When triclinic Hf5O13Y2 in P1, no. 1 is calculated with GGA-PBE, the net magnetization is 0.00 μB per atom. When trigonal AsH3Th2 in P-3m1, no. 164 is calculated with r2SCAN meta-GGA, the net magnetization is 0.00 μB per atom. We ran GGA-PBE on rhombohedral Ag12In3Tm5 in R-3m, no. 166 (without spin polarization) and found that its V/N is 20.6 A^3/atom. When rhombohedral perovskite LaNiO3 is calculated with r²SCAN+rVV10, the D_calc is 7.32 g/cm3, the ΔE vs. competing phases is -81 meV atom⁻¹ and the crystal binding energy relative to isolated atoms is 6.10 eV per atom. Measurements on it find a density of 7.212 g/cm³ (perovskite, from unit-cell volume).